Simulation summary

Task: estimate the DFT-r2SCAN result for BaGe2 (space group P4_332).
Answer: ΔEf -0.58 eV/atom

Q: What does r2SCAN+rVV10 give for TlBa2F5 (space group Cm)?
A: The ΔEf is -3.60 eV/atom.

Task: estimate the r2SCAN+rVV10 result for B24SbAs23 (space group P31m).
Answer: ΔEf -0.08 eV/atom

Q: What does r2SCANh give for TlBi11In20O48 (space group C2)?
A: The ΔEf is -1.50 eV/atom.

Q: What does DFT-r2SCAN give for Zr5Tl4C4 (space group P-3m1)?
A: The ΔEf is -0.65 eV/atom.

Q: What does DFT-r2SCAN give for V17S32 (space group P1)?
A: The ΔEf is -1.06 eV/atom.

Task: estimate the r2SCAN+rVV10 result for TmPS (space group Pnma).
Answer: ΔEf -1.83 eV/atom

Q: What does DFT-r2SCAN give for NiTa3S6 (space group P6_322)?
A: The ΔEf is -1.15 eV/atom.